Calculated properties

RhSi (space group Pnma), dissolved Ta, rich limits set by the pure elements or spontaneous vacancies, ignoring other compounds / PBEsol on r2SCAN geometries (remark: the same calculation in r2SCAN missed its lab check; may not be converged with the cell's size; this route is in doubt) / equilibrium activation energy of diffusion by Rh vacancies, from its most stable site (Rh-rich) 6.75 eV / equilibrium activation energy of diffusion by Rh vacancies, from its most stable site (Si-rich) 3.59 eV
RhAl (space group Pm-3m), dissolved Nb, rich limits set by the pure elements or spontaneous vacancies, ignoring other compounds / optB86b-vdW on r2SCAN geometries (remark: the same calculation in r2SCAN missed its lab check; this route is in doubt) / equilibrium activation energy of diffusion by Rh vacancies, from its most stable site (Rh-rich) 7.65 eV / equilibrium activation energy of diffusion by Rh vacancies, from its most stable site (Al-rich) 3.29 eV